Crystal & Case & Method & Remark & Transition level above valence band of 4H-SiC (+1/0) [eV] & Transition level above valence band of 4H-SiC (0/-1) [eV] \\
\hline
an O dangling bond (backed by one Si) with added F near the interface of SiO2 on the polar faces of 4H-SiC & 3.3 Å into the amorphous SiO2 from interface 1, the Si face, (0001), of 4H-SiC against SiO2 & TASK & one site in one model; a metastable level in HSE06; a lower structure may be missing; the passivant doesn't stay bonded at the defect; the defect moves or rebonds away from this site; a nearby site is lower; a lower state of another sort isn't counted; its depth differs with its charge; the same calculation in HSE06 missed its lab check & 0.80 & 0.63 \\